{"formula": "KPrP4O12", "sg": "P2_1", "xc": "DFT-r2SCAN", "ΔE(VB1–VB2) [eV]": 0.00}
{"formula": "Li2CaZrCl8", "sg": "P-1", "xc": "r2SCAN+rVV10", "ΔE(VB1–VB2) [eV]": 0.06}
{"formula": "NaAlPo2", "sg": "I4/mcm", "xc": "r2SCAN+rVV10", "ΔE(VB1–VB2) [eV]": 0.10}
{"formula": "K4Sm3BiS8", "sg": "R-3m", "xc": "r2SCAN+rVV10", "ΔE(VB1–VB2) [eV]": 0.32}
{"formula": "C14H10FNOS", "sg": "P-1", "xc": "r2SCAN+rVV10", "ΔE(VB1–VB2) [eV]": 0.15}
{"formula": "Ag3SiP7", "sg": "P21/m", "xc": "DFT-r2SCAN", "ΔE(VB1–VB2) [eV]": 0.18}
{"formula": "Ba3P2S8", "sg": "P2_1/c", "xc": "r2SCAN+rVV10", "ΔE(VB1–VB2) [eV]": 0.04}
{"formula": "BaAl2Se4", "sg": "I4/m", "xc": "r2SCAN+rVV10", "ΔE(VB1–VB2) [eV]": 0.08}
{"formula": "LaYCo2O6", "sg": "Pmc21", "xc": "r2SCAN+U", "ΔE(VB1–VB2) [eV]": 0.00}
{"formula": "Pb4GeTe5", "sg": "I4", "xc": "r2SCAN+rVV10", "ΔE(VB1–VB2) [eV]": 0.11}
{"formula": "C15H13MnN2O4", "sg": "P-1", "xc": "r2SCAN+rVV10", "ΔE(VB1–VB2) [eV]": 0.00}
{"formula": "CsAcNb2O7", "sg": "P4/mmm", "xc": "DFT-r2SCAN", "ΔE(VB1–VB2) [eV]": 0.00}
{"formula": "Ca3MgBr8", "sg": "R-3m", "xc": "r2SCAN+rVV10", "ΔE(VB1–VB2) [eV]": 0.25}
{"formula": "RbCdAsO4", "sg": "R-3", "xc": "DFT-r2SCAN", "ΔE(VB1–VB2) [eV]": 0.06}
{"formula": "LaO(OH)", "sg": "P2_1/m", "xc": "DFT-r2SCAN", "ΔE(VB1–VB2) [eV]": 0.25}
{"formula": "C12H28O4P2Se4", "sg": "P-1", "xc": "r2SCAN+rVV10", "ΔE(VB1–VB2) [eV]": 0.21}
{"formula": "LiCuMg2O4", "sg": "C2/c", "xc": "DFT-r2SCAN", "ΔE(VB1–VB2) [eV]": 0.16}
{"formula": "BiBeF5", "sg": "C2/c", "xc": "DFT-r2SCAN", "ΔE(VB1–VB2) [eV]": 1.25}
{"formula": "AgHgVO4", "sg": "C2", "xc": "DFT-r2SCAN", "ΔE(VB1–VB2) [eV]": 0.17}
{"formula": "Tl2(IO3)3", "sg": "P-1", "xc": "DFT-r2SCAN", "ΔE(VB1–VB2) [eV]": 0.12}
{"formula": "LiLaPH", "sg": "P4/nmm", "xc": "DFT-r2SCAN", "ΔE(VB1–VB2) [eV]": 0.10}
{"formula": "Li2MgPdO4", "sg": "P2/m", "xc": "DFT-r2SCAN", "ΔE(VB1–VB2) [eV]": 0.15}
{"formula": "IrAsSe", "sg": "Pca2_1", "xc": "DFT-r2SCAN", "ΔE(VB1–VB2) [eV]": 0.00}
{"formula": "Rb3ZnB5O10", "sg": "P2_1/c", "xc": "DFT-r2SCAN", "ΔE(VB1–VB2) [eV]": 0.00}
{"formula": "Ba4RhSbO8", "sg": "Cmmm", "xc": "DFT-r2SCAN", "ΔE(VB1–VB2) [eV]": 0.00}
{"formula": "Pb2GeI6", "sg": "R-3m", "xc": "r2SCAN+rVV10", "ΔE(VB1–VB2) [eV]": 0.07}
{"formula": "C9H9ClN2O2", "sg": "P-1", "xc": "r2SCAN+rVV10", "ΔE(VB1–VB2) [eV]": 0.07}
{"formula": "Rb3SiH7", "sg": "P4/mbm", "xc": "DFT-r2SCAN", "ΔE(VB1–VB2) [eV]": 0.05}
{"formula": "ZnBe3Te4", "sg": "P-43m", "xc": "DFT-r2SCAN", "ΔE(VB1–VB2) [eV]": 0.00}
{"formula": "LiAgAl2Te4", "sg": "I-4", "xc": "r2SCAN+rVV10", "ΔE(VB1–VB2) [eV]": 0.05}
{"formula": "C11H17NO3S", "sg": "P-1", "xc": "r2SCAN+rVV10", "ΔE(VB1–VB2) [eV]": 0.01}
{"formula": "CuPtIrS4", "sg": "Imma", "xc": "DFT-r2SCAN", "ΔE(VB1–VB2) [eV]": 0.15}